threefold-coordinated N with a dangling bond (bonded to three Ga) near the Al2O3/GaN(0001) interface, 1.1 Å into the GaN from interface 2, the N face, (000-1), of GaN against Al2O3, total charge 0, reaction: N-H + H′2 → N-H′ + HH′
functional: HISS + transition-state theory with a kT/h prefactor
remark: one path at one site in one model; not checked against measurements
log₁₀ of the forward reaction rate (s⁻¹) including zero-point energy at 125 °C: -11.9
log₁₀ of the forward reaction rate (s⁻¹) including zero-point energy at 400 °C: -1.5
zero-point-corrected log10 of the reverse reaction rate in s⁻¹ at 125 °C: -11.9
zero-point-corrected log10 of the reverse reaction rate in s⁻¹ at 400 °C: -1.5

gaseous RhCl3, name: rhodium trichloride
functional: B2GP-PLYP-D3(BJ)//ωB97X-D3(BJ)
remark: a ground state's spin is unsure
singlet–triplet splitting ΔE_ST (triplet minus singlet, no ZPE): 0.16 eV
quintet-state electronic energy relative to the singlet state: 0.40 eV

SiH3 adsorbed on Si-terminated NiSi2(111) precovered with 3.3 acac per nm², 1.54 nm² cell, acac: acetylacetonate
functional: r²SCAN+rVV10//rev-vdW-DF2
remark: the same calculation in rev-vdW-DF2 missed its lab check on clean surfaces; the clean surface's cell may differ in width
adsorption energy difference from the bare surface (positive if weaker): 0.26 eV

FeSi-type RuSi [P213], Te on Si's site
functional: HSE
remark: an unsure finite-size correction; spin-orbit coupling matters here, and is left out; a less sure level; a level near a band edge may be too shallow; a charge may not be stable; this method missed its lab check
double donor level (2+/+) above E_v: 0.36 eV
double donor level (2+/+) below E_c: 0.39 eV
donor level (+/0) above E_v: 0.51 eV
donor level (+/0) below E_c: 0.24 eV